{"compound": "PbCd2SeTe2", "space_group": "P3m1", "method": "r²SCAN+SOC", "conduction-band effective mass [mₑ]": 2.06}